We ran rVV10 on Ge2 S1 Se3 Sn2 in Pm (+3% equibiaxial strain in (001), other strain components zero) (remark: without LO-TO splitting) and found that its highest zone-center phonon frequency is 236 cm⁻¹.
When Pb1 S3 Se1 Sn3 in Pmmm is calculated with r²SCAN+SOC, the formation energy is -0.44 eV per atom.
When Cd2 Pb1 Se2 Te2 Zn1 in Cm is calculated with PET-OMAD-S (machine-learned potential), the volume is 30.3 Å³ per atom.
When Ca1 Cd2 Cs2 Te4 in C2/m is calculated with PBEsol+D3, the hole mass (harmonic mean over directions) is 0.497 m_e.
When Au1 F4 Sc1 in P4/mmm is calculated with GGA-PBEsol (remark: doubtful), the mean electronic relative permittivity is 3.793 and the long-wavelength refractive index (mean over directions) is 1.948.
We ran HSE06 on Ga1 Os1 Sr2 in R3m and found that its calculated band gap is 0.00 eV.
We ran BEEF-vdW on ZrCuSiAs-type CeCuOSe (same cell size and shape as CeCuOTe) and found that its density of states within about 0.2 eV of the Fermi level is 1.807 states/eV per atom, its spin polarisation near the Fermi level is 100 % and its largest spin moment on one atom is 0.997 μB.
We ran optB88-vdW on Hf3Si3N8 in R-3m and found that its mean electron effective mass is 0.49 electron masses.
We ran HSE06 on scandium tantalate in C2/c and found that its calculated band gap is 5.44 eV.
We ran r²SCAN on Ca2 O5 Rb1 Ta1 in Immm and found that its lowest optical phonon at the zone centre (negative if imaginary) is 96.41 cm⁻¹, its mean lattice thermal conductivity at 300 K is 3.715 W/(m K) and its mean lattice thermal conductivity at 300 K with a single isotope of each element is 3.728 W/(m K).
We ran LDA on Al2 Hg1 in Fm3̄m and found that its density of states within about 0.4 eV of the Fermi level is 0.254 states/eV per atom.
We ran GGA-PBEsol on Al3 Ca2 Ga1 Zn4 in C222 and found that its density of states within about 0.4 eV of the Fermi level is 0.349 states/eV per atom, its highest zone-centre vibration of the computed cell is 299.1 cm⁻¹ and its energy of mixing from CaZn2Al2 and CaZn2Ga2 in the I4/mmm structure is -1.203 meV/atom.